| Crystal | Symmetry | Functional | Volume [Å³/atom] |
|---|---|---|---|
| Ge₂Sn | I4̄m2 | rVV10 | 28.9 |
| YSc₄N₅ | R3̄m | DFT (PBEsol) | 11.8 |